Simulation summary

* Fm-3m BaO(100) on I4/mmm Ba3In2O6(001): r2SCAN+rVV10 work of separation 0.520 J/m², shortest distance across 2.53 Å, interface dipole -0.277 eV
* cubic NaCl(100) grown on tetragonal Sr3Ti2O7(001): r2SCAN+rVV10 with HSE06 band edges valence offset (film less substrate) -1.52 eV, conduction offset (film less substrate) 1.71 eV
* C40 NbGe2(10-10) contact on tetragonal AgLaOS(102): r2SCAN+rVV10 with HSE06 band edges (remark: this method failed a lab check: a barrier's change between two metals on one substrate) electron barrier 0.899 eV, hole barrier 1.49 eV
* SiO2(001) [I-42d] with a rock-salt LaBi(100) overlayer: r2SCAN+rVV10 shortest distance across 2.22 Å